First-principles data

HSE06 predicts that the complex formed by N replacing O and N replacing O (N_O–N_O) in monoclinic zirconia [P2_1/c] (charge +1, spin 1/2, on the O site with 3 Zr at a mean 2.09 Å and the O site with 3 Zr at a mean 2.09 Å, about C1 symmetry, nucleus: O with 3 Zr at 2.06 to 2.12 Å, 2.74 Å from the atom with the most spin) has a spin-up minus spin-down p occupation in the atom's PAW sphere of 0.014 electrons. HSE06 predicts that the complex formed by Ba replacing Hf and interstitial H (Ba_Hf–H_i) in m-hafnium oxide (charge 0, spin 1/2, about C1 symmetry, nucleus: O with 3 Hf at 2.05 to 2.12 Å, 2.65 Å from the atom with the most spin) (remark: this charge is never the stable one) has a spin-up minus spin-down p occupation in the atom's PAW sphere of 0.021 electrons.